Simulation summary

cubic Sc2O3 in Ia-3, Zn migration by the vacancy mechanism, path: the lowest for long-range travel, on Sc's site, paired with a vacancy of Sc, charge -4 by r²SCAN (remark: the pair may not be bound; a rival form or path lies close; not checked against measurements) -> migration volume (positive if pressure raises the barrier) 1.2 Å³, biaxial strain sensitivity of the activation energy for migration, (001) plane, tension positive, signed minimum over orientations -109 meV/%, highest slope of migration energy vs. tensile biaxial strain in the (001) plane among hop orientations 80 meV/%, smallest signed change in migration barrier per unit tensile strain over all orientations, uniaxial stress along [110] -85 meV/%, largest (most positive) strain coefficient of the migration energy among orientations, under uniaxial tension along [110] 66 meV/%
zinc-blende GaAs in F-43m, Ar migration by the interstitial mechanism, path: the lowest for long-range travel, charge 0 by GGA-PBEsol (remark: the same calculation in r2SCAN missed its lab check) -> migration volume (positive if pressure raises the barrier) 4.9 Å³, biaxial strain sensitivity of the activation energy for migration, (001) plane, tension positive, signed minimum over orientations -30 meV/%, highest slope of migration energy vs. tensile biaxial strain in the (001) plane among hop orientations -20 meV/%, smallest signed change in migration barrier per unit tensile strain over all orientations, uniaxial stress along [110] -47 meV/%, largest (most positive) strain coefficient of the migration energy among orientations, under uniaxial tension along [110] 28 meV/%
rhombohedral perovskite LaAlO3, interstitial S (S(i)) diffusion, path: the lowest for long-range travel along one line, charge +2 by GGA-PBEsol (remark: rough, as the host's stress is far from linear; a rival form or path lies close; an unconfirmed saddle; not checked against measurements) -> migration volume (positive if pressure raises the barrier) 4.4 Å³, dE_m/dε for in-plane biaxial strain, (001) plane (ε > 0 in tension) -178 meV/%, smallest signed change in migration barrier per unit tensile strain over all orientations, uniaxial stress along [100] -62 meV/%, largest (most positive) strain coefficient of the migration energy among orientations, under uniaxial tension along [100] 6 meV/%
rutile GeO2 in P42/mnm, Hf migration by the vacancy mechanism, path: the lowest for long-range travel along one line, on Ge's site, paired with a vacancy of Ge, charge -4 by HSE (remark: a rival form or path lies close; not checked against measurements) -> migration volume (positive if pressure raises the barrier) 1.5 Å³, dE_m/dε for in-plane biaxial strain, (001) plane (ε > 0 in tension) 85 meV/%, smallest signed change in migration barrier per unit tensile strain over all orientations, uniaxial stress along [100] -21 meV/%, largest (most positive) strain coefficient of the migration energy among orientations, under uniaxial tension along [100] 68 meV/%